Formula  System  Theory  Remark  Result
a-InGaZnO4  O atom (bonded to 1 In, 1 Ga and 2 Zn; 2.80 Å from the defect) at an O vacancy holding one H (charge -1; as H on metal; the missing O was bonded to 2 In and 1 Zn; nearest metals In at 2.0 Å, In at 2.1 Å, Zn at 2.4 Å, Ga at 2.8 Å and Ga at 2.9 Å)  DFT (r2SCAN)  such values missed their lab check; a learned potential made the glass; metals trap two of the electrons, and in HSE06 such forms are almost never as stable as charge +1  quadrupole coupling C_Q of ¹⁷O 2.73 MHz; field-gradient asymmetry η 0.55
amorphous In-Zn oxide (In:Zn = 1:5)  O atom (bonded to 1 In and 3 Zn; 3.11 Å from the defect) at an O vacancy holding one H (charge +1; as H on metal; the missing O was bonded to 1 In and 3 Zn; nearest metals Zn at 1.9 Å, Zn at 2.0 Å, In at 2.4 Å, Zn at 2.8 Å and Zn at 3.1 Å)  HSE06 on r2SCAN geometries  such values missed their lab check; a learned potential made the glass; the sign means little, as η is near 1  quadrupole coupling C_Q of ¹⁷O -3.73 MHz
amorphous 5:1:3 indium-gallium-zinc oxide  O atom (bonded to 3 In; 3.85 Å from the defect) at an O vacancy (charge +2; the missing O was bonded to 3 In; nearest metals In at 2.3 Å, In at 2.6 Å, In at 2.6 Å, Zn at 2.9 Å and In at 2.9 Å)  DFT (r2SCAN)  such values missed their lab check; a learned potential made the glass  quadrupole coupling C_Q of ¹⁷O 6.45 MHz; field-gradient asymmetry η 0.19
amorphous In-Ga-Zn oxide (In:Ga:Zn = 3:1:2)  O atom (bonded to 3 In and 1 Zn; 3.55 Å from the defect) at interstitial H (charge -1; as a hydroxyl; nearest metals Zn at 2.5 Å, Ga at 2.9 Å, In at 2.9 Å, Ga at 2.9 Å and In at 3.0 Å)  LAK on r2SCAN geometries  such values missed their lab check; a learned potential made the glass; it may ionize in a larger cell; metals trap two of the electrons, and in HSE06 such forms are almost never as stable as charge +1  quadrupole coupling C_Q of ¹⁷O 1.93 MHz
amorphous 4:2:3 indium-gallium-zinc oxide  O atom (bonded to 1 In, 1 Ga and 1 Zn at 1.83 to 2.12 Å), non-defective cell, melt-quench realization 3  HSE06 on r2SCAN geometries  such values missed their lab check; a learned potential made the glass  quadrupole coupling C_Q of ¹⁷O 4.74 MHz
amorphous 1:2:1 indium-gallium-zinc oxide  O atom (neighbours Ga at 1.84 Å (which has 4 O), Ga at 1.90 Å (4 O), In at 2.13 Å (5 O); 3.38 Å from the defect) at an O vacancy holding one H (charge -1; as H on metal; the missing O was bonded to 3 In and 1 Ga; nearest metals Ga at 2.3 Å, In at 2.3 Å, In at 2.4 Å, In at 2.5 Å and Zn at 3.1 Å)  LAK on r2SCAN geometries  such values missed their lab check; a learned potential made the glass; it may ionize in a larger cell; metals trap two of the electrons, and in HSE06 such forms are almost never as stable as charge +1; includes a lasting rearrangement of the glass  quadrupole coupling C_Q of ¹⁷O 5.35 MHz; field-gradient asymmetry η 0.37
amorphous 10:1:1 indium-gallium-zinc oxide  O atom (bonded to 3 In; 2.82 Å from the defect) at interstitial H (charge -1; as H on metal; nearest metals In at 1.9 Å, In at 2.2 Å, In at 2.5 Å, In at 3.4 Å and In at 3.6 Å)  HSE06 on r2SCAN geometries  such values missed their lab check; a learned potential made the glass; usually not the lowest form at this charge; includes a lasting rearrangement of the glass  quadrupole coupling C_Q of ¹⁷O 5.61 MHz
amorphous In-Ga-Zn oxide (In:Ga:Zn = 2:1:1)  O atom (bonded to 2 Ga and 1 Zn; to 1 In, 1 Ga and 1 Zn without the defect; 1.89 Å from the defect) at an O vacancy holding one H (charge -1; as H on metal; the missing O was bonded to 2 Ga and 1 Zn; nearest metals Ga at 1.7 Å, Ga at 1.9 Å, Zn at 2.4 Å, Ga at 2.6 Å and Ga at 3.7 Å)  DFT (r2SCAN)  such values missed their lab check; a learned potential made the glass; the structure isn't a minimum in HSE06; metals trap two of the electrons, and in HSE06 such forms are almost never as stable as charge +1  quadrupole coupling C_Q of ¹⁷O -3.35 MHz; field-gradient asymmetry η 0.47
amorphous 1:3:2 indium-gallium-zinc oxide  O atom (bonded to 2 In, 1 Ga and 1 Zn; 3.24 Å from the defect) at an O vacancy holding one H (charge +1; as H on metal; the missing O was bonded to 2 In, 1 Ga and 1 Zn; nearest metals Ga at 1.7 Å, In at 2.1 Å, In at 2.6 Å, Zn at 2.6 Å and Ga at 3.7 Å)  DFT (r2SCAN)  such values missed their lab check; a learned potential made the glass  quadrupole coupling C_Q of ¹⁷O -2.91 MHz; field-gradient asymmetry η 0.20
amorphous In-Ga-Zn oxide (In:Ga:Zn = 5:1:6)  O atom (neighbours Zn at 1.98 Å (which has 4 O), Zn at 2.00 Å (4 O), In at 2.04 Å (4 O); 3.4 Å from the defect) at interstitial H (charge -1; as H on metal; nearest metals Zn at 1.6 Å, In at 2.0 Å, Zn at 3.0 Å, Ga at 3.1 Å and Zn at 3.2 Å)  DFT (r2SCAN)  such values missed their lab check; a learned potential made the glass; usually not the lowest form at this charge  quadrupole coupling C_Q of ¹⁷O -5.50 MHz; field-gradient asymmetry η 0.67
amorphous In-Ga-Zn oxide (In:Ga:Zn = 1:3:6)  O atom (bonded to 1 In, 1 Ga and 1 Zn; 3.73 Å from the defect) at an O vacancy holding one H (charge -1; as H on metal; the missing O was bonded to 1 Ga and 2 Zn; nearest metals Ga at 1.5 Å, Zn at 1.7 Å, Zn at 1.8 Å, Zn at 2.7 Å and Ga at 3.3 Å)  HSE06 on r2SCAN geometries  such values missed their lab check; a learned potential made the glass; metals trap two of the electrons, and in HSE06 such forms are almost never as stable as charge +1  quadrupole coupling C_Q of ¹⁷O 5.04 MHz
amorphous In2O3  O atom (bonded to 4 In at 2.15 to 2.24 Å) (the higher in coupling of 2 such), defect-free, quenched sample 3  HSE06 on r2SCAN geometries  such values missed their lab check; a learned potential made the glass  quadrupole coupling C_Q of ¹⁷O -2.15 MHz